First-principles data

cubic GaP [F4̄3m], Frank partial of interstitial type, b = 1/3⟨111⟩, ξ = ⟨110⟩, SF plane (111), best core geometry from the search, dipole configuration under periodic boundary conditions, core spacing 19 Å by HSE06 on r2SCAN geometries (remark: not checked against measurements; the cell has little or no gap, so it may not be converged; a split core, whose energy depends on the cell) -> total energy per unit length of dislocation line, E_core + Eel + ESF, Ga/P core average 1.088 eV/Å
hafnium–gold neutral-atom pair in isolation, lowest state found, referenced to the free atoms by scalar-relativistic Hartree-Fock (remark: not checked against measurements) -> two-body interaction energy at 0.45 Å separation 7523.1 eV, two-body interaction energy at 0.5 Å separation 5294.6 eV, two-body interaction energy at 0.6 Å separation 2674.7 eV, two-body interaction energy at 0.7 Å separation 1462.6 eV, two-body interaction energy at 0.8 Å separation 836.5 eV, two-body interaction energy at 0.9 Å separation 493.6 eV
an isolated pair of neutral V and Cr atoms, lowest electronic state found, head-on collision, by centre-of-mass energy by scalar-relativistic PBE0 (remark: not checked against measurements) -> closest-approach distance at 1000 eV 0.504 angstrom, closest-approach distance at 3000 eV 0.3378 angstrom
gas-phase reaction OCHCHCO → CHCHO + CO by ωB97M(2)//PBE0-D3(BJ) (remark: not checked against measurements; a species has a lower, rearranged form) -> enthalpy of reaction at 298 K 319.1 kJ/mol
wurtzite Al0.67Sc0.33N with Ti on 4.17% of the cation sites and C on 4.17% of the anion sites, stress-free, one quasi-random Al30Sc16Ti2C2N46 cell, single domain by PBEsol (remark: the same calculation in r2SCAN+rVV10 missed its lab check) -> piezoelectric charge coefficient (d33) 35.7 pm/V, piezoelectric charge coefficient (d31) -12.3 pm/V, piezoelectric charge coefficient (d15) -2.1 pm/V, piezoelectric strain coefficient d33,f of a laterally clamped film, along c 16.79 pm/V
non-crystalline In–Ga–Zn oxide with [In]:[Ga]:[Zn] = 10:1:1, O atom (neighbours In at 2.15 Å (which has 5 O), In at 2.16 Å (6 O), In at 2.19 Å (4 O), In at 2.34 Å (6 O); 3.18 Å from the defect) at an O vacancy (charge +1; the missing O was bonded to 4 In; nearest metals In at 2.2 Å, In at 2.2 Å, In at 2.3 Å, In at 2.3 Å and In at 3.4 Å) by LAK on r2SCAN geometries (remark: not checked against measurements; a learned potential made the glass; it may ionize in a larger cell; this form is never the stable one in HSE06) -> ¹⁷O Fermi contact term -45.7 MHz, smallest-magnitude principal value of the ¹⁷O hyperfine tensor -38.0 MHz, principal ¹⁷O hyperfine coupling constant of intermediate magnitude -38.3 MHz, principal ¹⁷O hyperfine coupling constant of largest magnitude -60.9 MHz
interstitial O in amorphous Ga-Zn oxide (Ga:Zn = 2:1), at a site where it rests at charge 0 as a peroxide ion, with O bonded to Ga at 1.89 Å, Ga at 2.00 Å, Zn at 2.45 Å, and O bonded to Zn at 1.97 Å, Ga at 2.07 Å by DD-PBE0 (remark: a learned potential made the glass; not checked against measurements, and a related check on crystals missed; a single hole may be bound too weakly; one site in one model) -> (0/1-) acceptor level below the conduction band 1.44 eV, (1-/2-) double acceptor level below the conduction band 2.54 eV, (0/1-) acceptor level above the valence band 3.19 eV, (1-/2-) double acceptor level above the valence band 2.09 eV
vapor-phase conversion of MoO₂I₂ and SiH₂Cl₂ into MoH(O)₂I and SiHCl₂I by exchange of ligands by PBE0-D3(BJ)//ωB97X-D3(BJ) (remark: not checked against measurements) -> ΔH_rxn at 298 K 59.0 kJ/mol